Relaxed structures from a DFT study of the aqueous cleavage of the In-N bond of In(OH)F(H2O)-NHIn(OH)2(H2O) (a cluster model of InN) by HF; 3 further explicit waters

They can include metastable forms and fragments. Learned potentials proposed many of the starting structures.

An intermediate (2 F, 15 H, 2 In, 1 N and 8 O atoms, singlet), relaxed in B3LYP-D4 in a continuum of water:
28
pbc="F F F"
O 1.36 -1.995 0.813
In -0.682 -1.543 0.943
O -1.972 -2.807 1.925
O -0.225 -0.495 2.95
N -1.154 0.341 0.013
In 0.34 1.025 -1.468
O -0.245 -0.606 -2.718
O -1.321 2.439 -2.328
F 1.514 1.935 -2.923
F 0.93 2.52 -0.071
O -0.945 -2.472 -1.134
O 1.281 1.604 2.351
O 2.158 -0.138 -0.764
H 2.793 0.431 -0.301
H -2.425 -3.368 1.277
H 0.312 0.334 2.766
H -1.022 -0.201 3.418
H -2.057 0.258 -0.463
H 0.454 -0.833 -3.349
H -0.957 3.136 -2.899
H -1.84 2.906 -1.652
H 1.133 1.978 1.439
H -0.623 -1.781 -1.838
H -0.403 -3.267 -1.258
H 1.194 2.355 2.957
H -1.281 1.057 0.732
H 1.907 -0.883 -0.103
H 1.777 -1.928 1.685

The products' complex (2 F, 15 H, 2 In, 1 N and 8 O atoms, singlet), relaxed in B3LYP-D4 in a continuum of water:
28
pbc="F F F"
O -0.017 -0.087 2.359
In 0.346 -1.912 1.033
O 0.726 -2.955 2.78
O 0.116 4.251 -0.631
N 0.504 -3.681 -0.423
In -0.633 2.089 -1.083
O -1.146 0.01 -1.721
O 1.481 1.468 -0.703
F 0.006 2.516 -3.008
F -2.559 2.786 -1.469
O -1.565 -1.546 0.237
O 1.909 -0.916 0.038
O -0.918 1.858 0.988
H 0.788 0.22 2.805
H 0.961 -3.872 2.574
H -0.125 4.904 -1.309
H -0.241 4.601 0.202
H -0.212 -4.392 -0.247
H -1.908 -0.018 -2.321
H 0.385 -3.366 -1.39
H 2.019 1.591 -1.501
H 2.702 -0.906 0.595
H -2.1 -1.047 0.873
H -1.363 -0.627 -0.93
H 1.645 0.488 -0.395
H 1.414 -4.147 -0.367
H -1.852 1.981 1.21
H -0.366 0.711 1.804

The reactants' complex (2 F, 15 H, 2 In, 1 N and 8 O atoms, singlet), relaxed in B3LYP-D4 in a continuum of water:
28
pbc="F F F"
O 1.506 -1.923 1.068
In -0.22 -2 -0.117
O -1.388 -1.738 1.859
O -1.106 -3.802 -0.542
N -0.999 -0.069 -0.697
In -0.136 1.571 0.487
O -2.009 2.871 0.018
O -0.927 0.756 2.281
F 0.601 3.329 1.282
F 2.332 0.409 -1.941
O 1.915 0.617 0.642
O 1.15 -1.836 -1.957
O 0.671 2.305 -1.558
H 1.287 -2.151 1.984
H -1.241 -0.753 2.118
H -2.83 2.362 -0.09
H -0.865 -4.079 -1.439
H -0.846 0.095 -1.695
H -2.202 3.527 0.71
H -0.374 0.959 3.05
H -2.347 -1.856 1.769
H 1.828 -2.529 -1.994
H 2.242 0.543 -0.296
H 1.817 -0.351 0.928
H 1.65 -0.951 -1.974
H -2.014 -0.071 -0.564
H 1.146 3.148 -1.496
H 1.356 1.616 -1.837
